Computed values

| crystal | case | functional | remark | ε(+2/0) − E_VBM, a-In2O3 [eV] |
|---|---|---|---|---|
| interstitial O near the interface of amorphous HfO2 on amorphous In2O3 | 1.4 Å into the amorphous In2O3 from interface 1, bonded to 2 In + 1 O at charge +2, bonded to 4 In at charge -2 | DFT (r2SCAN) | one site in one model; the glass itself may hold the carrier; includes a wider rearrangement of the stack; the defect moves or rebonds away from this site; not converged with the cell's size; its depth differs with its charge; the same calculation in HSE06 missed its lab check | 0.32 |